Calculated properties

At the r2SCAN+rVV10 level, the reaction Ge2H6(g) → Ge2H5* + H* (dissociative adsorption) at the two atoms of one dimer (bare Si and bare Si) on otherwise H-covered Si(001)-2×1 (2.36 nm² cell) shows a TS distance between the Ge and Si atoms that become bonded of 3.03 Å, a TS distance between the H and Si atoms that become bonded of 1.59 Å, a TS bond length of the Ge–H bond that is cleaved of 1.83 Å and a lower bound on the magnitude of the imaginary frequency at the transition state of 137 cm^-1.